r2SCAN with HSE06 band edges run on TiAl/ZnO(10-10) metal-semiconductor junction (remark: this method failed its lab check) finished: electron barrier = -0.33 eV, hole barrier = 2.83 eV
r2SCAN+rVV10 run on tetragonal CaHCl(001) with a β-Ta2N(0001) overlayer (remark: this method failed a lab check: work of separation) finished: work of separation = 0.64 J/m²
HSE06 with spin–orbit coupling run on Al0.5Ga0.5Sb/GaSb on GaSb(001) finished: electron barrier from the first layer into the second = -0.378 eV, hole barrier from the first layer into the second = -0.217 eV, theoretical first layer's gap = 1.184 eV, theoretical second layer's gap = 0.589 eV
r2SCAN with hybrid band edges run on amorphous Lu0.6La0.4O1.5 on 4H-SiC (remark: a learned potential made the glass) finished: hole barrier = 2.102 eV
r2SCAN+rVV10 with HSE06 band edges run on orthorhombic Si2N2O(110) on a cubic ZnS(110) substrate finished: valence offset (film less substrate) = -0.37 eV, conduction offset (film less substrate) = 2.88 eV
r2SCAN+rVV10 run on cubic InAs(111)A with a hexagonal YGa2(0001) overlayer (remark: this method failed a lab check: work of separation) finished: work of separation = 2.23 J/m²
r2SCAN+rVV10 run on cubic CdS(100) with a chalcopyrite CuAlTe2(001) overlayer, lattice match 2 finished: work of separation = 2.00 J/m², shortest distance across = 2.28 Å, interface dipole = -0.32 eV
r2SCAN+rVV10 run on cubic InSb(100) with a scheelite HfGeO4(001) overlayer finished: work of separation = 0.35 J/m², shortest distance across = 2.48 Å, interface dipole = -0.21 eV